- cubic Lu₂Pt₂O₇ [Fd3̄m]: HSE06 hybrid DFT formation energy from the elements -2.1 eV per atom
- monoclinic ZrTaO₄ [P2₁/c]: HSE06 hybrid DFT maximum atomic magnetic moment μ_max 0.35 μ_B, saturation magnetisation μ_0M_s 0.00 T, energy of the lowest non-ferromagnetic order relative to the ferromagnetic state -20 meV per magnetic atom
- (011)-oriented orthorhombic Au₂GeO₃ surface [P2₁2₁2₁]: r2SCAN meta-GGA VBM depth below vacuum 6.6 eV
- orthorhombic Na₂CuP [Cmcm]: r2SCAN meta-GGA shear elastic modulus 23 GPa, E-modulus 58 GPa
- monoclinic YP₃O₉ [Cc]: an estimate of Ce³⁺'s light (r2SCAN+U ΔSCF and a learned potential's force constants, scaled to measurement) estimated Ce³⁺ 5d→4f emission energy 4.04 eV
- (111)-oriented orthorhombic Ba₂Ga₃Ge surface [Fmmm]: r2SCAN+rVV10 γ_surf 0.8 J m⁻²
- cubic In₃₂P₃₁F [P4̄3m]: r2SCAN+rVV10 ρ_calc 4.76 g/cm³
- calcite-type TiBO₃ [R3̄c]: r2SCAN meta-GGA (remark: the magnetic order is undecided) maximum atomic magnetic moment μ_max 0.74 μ_B, saturation magnetisation μ_0M_s 0.25 T, energy of the lowest non-ferromagnetic order relative to the ferromagnetic state 0.0 meV per magnetic atom
- (101)-oriented orthorhombic Ca₆Ag₂Al surface [Immm]: r2SCAN meta-GGA (remark: perhaps lowered by a distortion) γ_surf 0.6 J m⁻²
- Na2AgGdBr6 [R-3], (10-11) surface: r2SCAN+rVV10 CO adsorption energy with the functional used in this calculation -0.364 eV, intramolecular bond distance in adsorbed CO 1.123 Å
- hexagonal ZnTi₄N₃ [P6₃/mmc]: r2SCANh ρ_calc 5.57 g/cm³, energy above the convex hull of competing phases 25 meV per atom
- (110)-oriented tetragonal PdSe surface [P4₂/mbc]: r2SCAN meta-GGA γ_surf 0.8 J m⁻²